Calculated properties

NiCoB2 in Pmn2_1, #31 by r2SCAN meta-GGA -> electron-phonon mass enhancement parameter λ 0.262, mean free path of electrons at room temperature 7.203 nm
Ni5Pt in P-6m2, #187, biaxially strained by +1.5% in the (0001) plane by PET-OMat-S (machine-learned potential) -> E_strain 6.191 meV/atom, average in-plane normal stress (+ tensile, − compressive) 5.371 GPa
SrCr2C2 in I4/mmm by DFT (PBEsol) -> magnetic moment per atom 0.00 Bohr magnetons per atom
ordered Mg0.5Cd0.5Te in P-4m2, #115 by HSE06 hybrid DFT -> theoretical Eg 2.30 eV
BiSrK in P4/nmm, #129 by DFT (PBEsol) -> cell volume per atom 44.6 Å^3/atom
TaLaAs in P4/nmm, #129 by HSE06 hybrid DFT -> lowest zone-center optical phonon frequency (negative if imaginary) 93.29 cm⁻¹
ordered Hf1.5Ti0.5Pd in P4mm, #99 by DFT (PBEsol) -> bulk modulus K 149 GPa
ordered RbCd0.5Hg0.5Sb in P-6m2, #187 by SCAN -> cell volume per atom 36.7 Å^3/atom
Sn2CdBeAs4 in I-4, #82 by PET-OMAD-S (machine-learned potential) -> G_VRH 27.81 GPa, aggregate Young's modulus Y (VRH) 71.94 GPa, elastic stiffness coefficient c11 81.45 GPa, elastic stiffness coefficient c12 46.12 GPa, elastic stiffness coefficient c13 45.36 GPa, elastic stiffness coefficient c33 85.16 GPa
ordered Rb0.5K0.5TlBr0.5Cl1.5 in Pm, #6 by RS-DDH -> theoretical minimum direct band gap 5.672 eV
LiAuZr in I4mm, #107 by r2SCAN meta-GGA -> elastic stiffness coefficient c44 31.80 GPa, ν (Hill average) 0.388
Ir4S3OCl4 in P3m1, #156 by DFT (PBEsol) (remark: doubtful: it includes the strain energy of another functional's geometry) -> E_f -0.38 eV/atom
Zr2Mg3 in R-3m, #166 by r2SCAN meta-GGA -> E_f 0.03 eV/atom
Rb3FrI4 in Cmmm, #65, constrained to the FrK3I4 lattice by HSE06 hybrid DFT -> theoretical Eg 4.87 eV
Pd2NiSn in Fm-3m by SevenNet-0 (machine-learned potential) (remark: without LO-TO splitting) -> maximum zone-center phonon frequency (no LO-TO splitting) 150 cm⁻¹
IrMo2Si3 in P4/mmm, #123 by AM05 -> DOS near EF (about ±0.2 eV) 0.606 states/eV per atom
TiCd in P-6m2, #187, constrained to the MgTi lattice by HSE06 hybrid DFT -> theoretical Eg 0.00 eV
Zr3S3Se2Te in P3m1, #156, biaxially strained by -0.8% in the (0001) plane by r2SCAN+D3(BJ)+SOC -> cell volume per atom 24.6 Å^3/atom
Mo9TiTa2 in Immm, #71 by PET-OMat-S (machine-learned potential) -> cell volume per atom 16.1 Å^3/atom
CaK2Cl4 in C2/m, #12, biaxially strained by -1% in the (010) plane by DFT (PBEsol) -> E_strain 0.659 meV/atom, average in-plane normal stress (+ tensile, − compressive) -0.383 GPa
K2NiF4-type calcium orthosilicate in I4/mmm, #139 by DFT (PBEsol) -> lowest zone-center optical phonon frequency (negative if imaginary) 193.1 cm⁻¹, orientation-averaged phonon thermal conductivity at room temperature 13.58 W m-1 K-1, lattice thermal conductivity perpendicular to the c axis at room temperature 14.82 W m-1 K-1, κL along the c axis at room temperature 11.09 W m-1 K-1, average lattice thermal conductivity of the isotopically pure crystal at room temperature 13.75 W m-1 K-1
AgPtTi4 in Cmmm, #65 by SevenNet-0 (machine-learned potential) -> bulk modulus K 146 GPa
Ga2Co3V in P4/mmm, #123 by r2SCAN meta-GGA -> DOS near EF (about ±0.2 eV) 0.651 states/eV per atom
CdNiCo2N in P4/mmm, #123 by PET-OMat-S (machine-learned potential) -> G_VRH 78.55 GPa, aggregate Young's modulus Y (VRH) 205.2 GPa, elastic stiffness coefficient c11 292.3 GPa, elastic stiffness coefficient c12 113.5 GPa, elastic stiffness coefficient c13 122.5 GPa, elastic stiffness coefficient c33 283.4 GPa